Simulation summary

- NbAgSi2 in P4/nmm, tetragonal: GGA-PBEsol formation energy -0.33 eV/atom
- ordered Mg0.5Zn0.5Se0.5Te0.5 in R3m, rhombohedral: vdW-DF-cx formation energy -0.78 eV/atom
- IrNiGe in Amm2, orthorhombic: MACE-MPA-0 (machine-learned potential) formation energy -0.16 eV/atom
- Hf5O4N in R-3m, rhombohedral: r²SCAN formation energy -2.23 eV/atom